DFT results

When a surface Co atom (bonded to 9 Co, and to C of the adsorbate; 0.1 Å above the adsorbate-free surface's top heavy atom; one of 2 alike) beside reacted CoCp2 (split into C10H8Co (on Co) and 2 × H (on Co)) on bare Co(0001) (coverage 1.19 per nm²) is calculated with r2SCAN ΔSCF on r2SCAN+rVV10 geometries (remark: its lab check passed, but had no case like this; other products may be lower; about the mean of a spin-split line), the cobalt 2p3/2 core-electron binding energy shift (ΔCEBE) from the same level in the substrate is 0.06 eV, the Co 2p3/2 core-level shift excluding final-state screening, relative to the same line of the substrate is 0.00 eV and the final-state term of ΔE$_B$(Co 2p3/2) relative to the substrate peak is 0.06 eV.